Task: estimate the scalar-relativistic Hartree-Fock result for an isolated neutral La–La atom pair (zero of energy at infinitely separated atoms, lowest electronic state obtained) (remark: not checked against measurements).
Answer: interaction energy at a separation of 2.4 Å 1.504 eV and interaction energy at a separation of 2.6 Å 0.278 eV

Task: estimate the scalar-relativistic Hartree-Fock result for a neutral N atom interacting with a neutral Lu atom in vacuum (zero of energy at infinitely separated atoms, lowest electronic state obtained) (remark: not checked against measurements).
Answer: interaction energy at a separation of 0.5 Å 743.1 eV, interaction energy at a separation of 0.6 Å 411.2 eV, interaction energy at a separation of 0.7 Å 232.8 eV, interaction energy at a separation of 0.8 Å 132.4 eV, interaction energy at a separation of 0.9 Å 76.03 eV and interaction energy at a separation of 1 Å 44.00 eV

Task: estimate the scalar-relativistic ωB97M-V result for a neutral P atom interacting with a neutral Tl atom in vacuum (zero of energy at infinitely separated atoms, lowest electronic state obtained) (remark: not checked against measurements).
Answer: interaction energy at a separation of 0.25 Å 11219.4 eV, interaction energy at a separation of 0.3 Å 7200.2 eV, interaction energy at a separation of 0.35 Å 4860.7 eV, interaction energy at a separation of 0.4 Å 3390.6 eV, interaction energy at a separation of 0.45 Å 2414.9 eV and interaction energy at a separation of 0.5 Å 1756.9 eV

Q: What does scalar-relativistic MP2 give for a neutral K atom interacting with a neutral Ru atom in vacuum (zero of energy at infinitely separated atoms, lowest electronic state obtained) (remark: not checked against measurements; less sure, as one determinant describes the pair poorly)?
A: The interaction energy at a separation of 1.8 Å is 2.389 eV.

Task: estimate the scalar-relativistic ωB97M-V result for a neutral He atom interacting with a neutral Ni atom in vacuum (zero of energy at infinitely separated atoms, lowest electronic state obtained) (remark: not checked against measurements).
Answer: interaction energy at a separation of 0.25 Å 762.9 eV, interaction energy at a separation of 0.3 Å 490.7 eV, interaction energy at a separation of 0.35 Å 327.5 eV, interaction energy at a separation of 0.4 Å 226.1 eV, interaction energy at a separation of 0.45 Å 161.0 eV and interaction energy at a separation of 0.5 Å 117.6 eV

Task: estimate the scalar-relativistic LDA result for a neutral H atom interacting with a neutral Ga atom in vacuum (zero of energy at infinitely separated atoms, lowest electronic state obtained) (remark: not checked against measurements).
Answer: interaction energy at a separation of 0.25 Å 414.3 eV, interaction energy at a separation of 0.3 Å 267.4 eV, interaction energy at a separation of 0.35 Å 180.1 eV, interaction energy at a separation of 0.4 Å 126.1 eV, interaction energy at a separation of 0.45 Å 91.33 eV and interaction energy at a separation of 0.5 Å 67.93 eV

Task: estimate the scalar-relativistic Hartree-Fock result for a neutral As atom interacting with a neutral Pd atom in vacuum (zero of energy at infinitely separated atoms, lowest electronic state obtained) (remark: not checked against measurements).
Answer: interaction energy at a separation of 1.3 Å 40.88 eV, interaction energy at a separation of 1.4 Å 25.40 eV, interaction energy at a separation of 1.5 Å 15.70 eV, interaction energy at a separation of 1.6 Å 9.566 eV, interaction energy at a separation of 1.8 Å 3.218 eV and interaction energy at a separation of 2 Å 0.746 eV

Task: estimate the scalar-relativistic PBE0 result for a neutral Li atom interacting with a neutral Kr atom in vacuum (zero of energy at infinitely separated atoms, lowest electronic state obtained) (remark: not checked against measurements).
Answer: interaction energy at a separation of 0.8 Å 69.62 eV, interaction energy at a separation of 0.9 Å 48.46 eV, interaction energy at a separation of 1 Å 34.18 eV, interaction energy at a separation of 1.1 Å 24.06 eV, interaction energy at a separation of 1.2 Å 16.80 eV and interaction energy at a separation of 1.3 Å 11.64 eV

Task: estimate the scalar-relativistic Hartree-Fock result for an isolated pair of neutral B and Mn atoms (lowest electronic state found, relative to the separate atoms) (remark: not checked against measurements).
Answer: interaction energy at a separation of 0.35 Å 756.5 eV, interaction energy at a separation of 0.4 Å 543.1 eV, interaction energy at a separation of 0.45 Å 401.7 eV, interaction energy at a separation of 0.5 Å 301.4 eV, interaction energy at a separation of 0.6 Å 170.0 eV and interaction energy at a separation of 0.7 Å 96.86 eV

Task: estimate the scalar-relativistic r2SCAN result for a neutral Kr atom interacting with a neutral I atom in vacuum (zero of energy at infinitely separated atoms, lowest electronic state obtained) (remark: not checked against measurements).
Answer: interaction energy at a separation of 0.3 Å 11135.7 eV, interaction energy at a separation of 0.35 Å 7618.1 eV, interaction energy at a separation of 0.4 Å 5279.1 eV, interaction energy at a separation of 0.45 Å 3743.2 eV, interaction energy at a separation of 0.5 Å 2749.5 eV and interaction energy at a separation of 0.6 Å 1596.3 eV

Q: What does scalar-relativistic LDA give for an isolated pair of neutral Co and Tc atoms (lowest electronic state found, relative to the separate atoms) (remark: not checked against measurements)?
A: The interaction energy at a separation of 0.25 Å is 11701.1 eV, the interaction energy at a separation of 0.3 Å is 7506.8 eV, the interaction energy at a separation of 0.35 Å is 5029.5 eV, the interaction energy at a separation of 0.4 Å is 3495.3 eV, the interaction energy at a separation of 0.45 Å is 2487.7 eV and the interaction energy at a separation of 0.5 Å is 1819.1 eV.

Q: What does scalar-relativistic MP2 give for a neutral I atom interacting with a neutral Ba atom in vacuum (zero of energy at infinitely separated atoms, lowest electronic state obtained) (remark: not checked against measurements)?
A: The interaction energy at a separation of 0.4 Å is 7297.0 eV, the interaction energy at a separation of 0.45 Å is 5228.1 eV, the interaction energy at a separation of 0.5 Å is 3824.8 eV, the interaction energy at a separation of 0.6 Å is 2104.8 eV, the interaction energy at a separation of 0.7 Å is 1278.0 eV and the interaction energy at a separation of 0.9 Å is 531.5 eV.

Q: What does scalar-relativistic MP2 give for a neutral V atom interacting with a neutral Mn atom in vacuum (zero of energy at infinitely separated atoms, lowest electronic state obtained) (remark: not checked against measurements; far from CCSD(T), as second order isn't enough)?
A: The interaction energy at a separation of 1 Å is 41.06 eV and the interaction energy at a separation of 1.1 Å is 16.71 eV.

Q: What does scalar-relativistic PBE0 give for a neutral Ne atom interacting with a neutral Mg atom in vacuum (zero of energy at infinitely separated atoms, lowest electronic state obtained) (remark: not checked against measurements)?
A: The interaction energy at a separation of 2.4 Å is 0.309 eV, the interaction energy at a separation of 2.6 Å is 0.191 eV, the interaction energy at a separation of 2.8 Å is 0.113 eV, the interaction energy at a separation of 3 Å is 0.064 eV and the interaction energy at a separation of 3.25 Å is 0.027 eV.

Task: estimate the scalar-relativistic ωB97M-V result for an isolated pair of neutral Mg and Zr atoms (lowest electronic state found, relative to the separate atoms) (remark: not checked against measurements).
Answer: interaction energy at a separation of 0.2 Å 9052.5 eV, interaction energy at a separation of 0.25 Å 5611.1 eV, interaction energy at a separation of 0.3 Å 3654.8 eV, interaction energy at a separation of 0.35 Å 2501.6 eV, interaction energy at a separation of 0.4 Å 1790.0 eV and interaction energy at a separation of 0.45 Å 1322.9 eV

Q: What does scalar-relativistic LDA give for an isolated pair of neutral Tc and Cs atoms (lowest electronic state found, relative to the separate atoms) (remark: not checked against measurements)?
A: The interaction energy at a separation of 2.4 Å is -1.018 eV and the interaction energy at a separation of 2.6 Å is -1.240 eV.

Q: What does scalar-relativistic LDA give for an isolated pair of neutral P and Ba atoms (lowest electronic state found, relative to the separate atoms) (remark: not checked against measurements)?
A: The interaction energy at a separation of 0.25 Å is 8682.6 eV, the interaction energy at a separation of 0.3 Å is 5769.8 eV, the interaction energy at a separation of 0.35 Å is 3904.0 eV, the interaction energy at a separation of 0.4 Å is 2728.6 eV, the interaction energy at a separation of 0.45 Å is 1977.5 eV and the interaction energy at a separation of 0.5 Å is 1479.7 eV.

Q: What does scalar-relativistic LDA give for a neutral Cl atom interacting with a neutral K atom in vacuum (zero of energy at infinitely separated atoms, lowest electronic state obtained) (remark: not checked against measurements)?
A: The interaction energy at a separation of 1.6 Å is 7.173 eV, the interaction energy at a separation of 1.8 Å is 0.970 eV, the interaction energy at a separation of 2 Å is -2.333 eV and the interaction energy at a separation of 2.2 Å is -3.930 eV.

Q: What does scalar-relativistic MP2 give for a neutral N atom interacting with a neutral W atom in vacuum (zero of energy at infinitely separated atoms, lowest electronic state obtained) (remark: not checked against measurements; less sure, as one determinant describes the pair poorly)?
A: The interaction energy at a separation of 0.7 Å is 236.9 eV.

Task: estimate the scalar-relativistic CCSD(T) result for an isolated pair of neutral N and Sr atoms (lowest electronic state found, relative to the separate atoms) (remark: not checked against measurements; less sure, as one determinant describes the pair poorly).
Answer: interaction energy at a separation of 1 Å 42.98 eV

Q: What does scalar-relativistic MP2 give for a neutral H atom interacting with a neutral Ir atom in vacuum (zero of energy at infinitely separated atoms, lowest electronic state obtained) (remark: not checked against measurements)?
A: The interaction energy at a separation of 0.3 Å is 512.0 eV, the interaction energy at a separation of 0.35 Å is 352.1 eV and the interaction energy at a separation of 0.4 Å is 249.2 eV.

Task: estimate the scalar-relativistic PBE0 result for a neutral B atom interacting with a neutral Nb atom in vacuum (zero of energy at infinitely separated atoms, lowest electronic state obtained) (remark: not checked against measurements).
Answer: interaction energy at a separation of 1.5 Å -0.471 eV and interaction energy at a separation of 1.6 Å -1.575 eV

Q: What does scalar-relativistic Hartree-Fock give for a neutral Nb atom interacting with a neutral Hf atom in vacuum (zero of energy at infinitely separated atoms, lowest electronic state obtained) (remark: not checked against measurements; lacks spin-orbit coupling, which matters here)?
A: The interaction energy at a separation of 1.8 Å is 5.323 eV, the interaction energy at a separation of 2 Å is 2.352 eV and the interaction energy at a separation of 2.2 Å is 1.200 eV.

Task: estimate the scalar-relativistic LDA result for a neutral Ti atom interacting with a neutral Cd atom in vacuum (zero of energy at infinitely separated atoms, lowest electronic state obtained) (remark: not checked against measurements).
Answer: interaction energy at a separation of 1.3 Å 39.23 eV, interaction energy at a separation of 1.4 Å 26.31 eV, interaction energy at a separation of 1.5 Å 17.74 eV, interaction energy at a separation of 1.6 Å 11.73 eV, interaction energy at a separation of 1.8 Å 4.900 eV and interaction energy at a separation of 2 Å 1.664 eV

Task: estimate the scalar-relativistic MP2 result for a neutral Ca atom interacting with a neutral Sn atom in vacuum (zero of energy at infinitely separated atoms, lowest electronic state obtained) (remark: not checked against measurements).
Answer: interaction energy at a separation of 0.3 Å 6799.1 eV, interaction energy at a separation of 0.35 Å 4584.3 eV, interaction energy at a separation of 0.4 Å 3220.3 eV, interaction energy at a separation of 0.45 Å 2338.7 eV, interaction energy at a separation of 0.5 Å 1749.3 eV and interaction energy at a separation of 0.6 Å 1017.2 eV

Q: What does scalar-relativistic PBE0 give for an isolated pair of neutral O and Ta atoms (lowest electronic state found, relative to the separate atoms) (remark: not checked against measurements)?
A: The interaction energy at a separation of 0.2 Å is 9169.4 eV, the interaction energy at a separation of 0.25 Å is 5601.2 eV, the interaction energy at a separation of 0.3 Å is 3634.2 eV, the interaction energy at a separation of 0.35 Å is 2425.0 eV, the interaction energy at a separation of 0.4 Å is 1664.6 eV and the interaction energy at a separation of 0.45 Å is 1177.8 eV.

Task: estimate the scalar-relativistic r2SCAN result for a neutral V atom interacting with a neutral Cs atom in vacuum (zero of energy at infinitely separated atoms, lowest electronic state obtained) (remark: not checked against measurements).
Answer: interaction energy at a separation of 0.7 Å 645.7 eV, interaction energy at a separation of 0.8 Å 407.5 eV and interaction energy at a separation of 0.9 Å 267.9 eV

Q: What does scalar-relativistic LDA give for a neutral Ca atom interacting with a neutral Ba atom in vacuum (zero of energy at infinitely separated atoms, lowest electronic state obtained) (remark: not checked against measurements)?
A: The interaction energy at a separation of 0.25 Å is 11236.6 eV, the interaction energy at a separation of 0.3 Å is 7231.6 eV, the interaction energy at a separation of 0.35 Å is 4880.4 eV, the interaction energy at a separation of 0.4 Å is 3437.8 eV, the interaction energy at a separation of 0.45 Å is 2507.1 eV and the interaction energy at a separation of 0.5 Å is 1862.6 eV.

Q: What does scalar-relativistic Hartree-Fock give for a neutral He atom interacting with a neutral Zr atom in vacuum (zero of energy at infinitely separated atoms, lowest electronic state obtained) (remark: not checked against measurements)?
A: The interaction energy at a separation of 2.2 Å is 0.243 eV and the interaction energy at a separation of 2.4 Å is 0.181 eV.

Q: What does scalar-relativistic PBE0 give for a neutral He atom interacting with a neutral Sn atom in vacuum (zero of energy at infinitely separated atoms, lowest electronic state obtained) (remark: not checked against measurements)?
A: The interaction energy at a separation of 0.8 Å is 55.71 eV, the interaction energy at a separation of 0.9 Å is 35.60 eV, the interaction energy at a separation of 1 Å is 22.80 eV, the interaction energy at a separation of 1.1 Å is 14.69 eV, the interaction energy at a separation of 1.2 Å is 9.549 eV and the interaction energy at a separation of 1.3 Å is 6.270 eV.

Task: estimate the scalar-relativistic CCSD(T) result for an isolated pair of neutral O and I atoms (lowest electronic state found, relative to the separate atoms) (remark: not checked against measurements).
Answer: interaction energy at a separation of 0.2 Å 7809.7 eV, interaction energy at a separation of 0.25 Å 4814.4 eV, interaction energy at a separation of 0.3 Å 3173.3 eV, interaction energy at a separation of 0.35 Å 2212.8 eV, interaction energy at a separation of 0.4 Å 1595.7 eV and interaction energy at a separation of 0.45 Å 1164.7 eV

Task: estimate the scalar-relativistic CCSD(T) result for a neutral Ir atom interacting with a neutral Pb atom in vacuum (zero of energy at infinitely separated atoms, lowest electronic state obtained) (remark: not checked against measurements; lacks spin-orbit coupling, which matters here).
Answer: interaction energy at a separation of 2 Å 0.509 eV and interaction energy at a separation of 2.2 Å -2.489 eV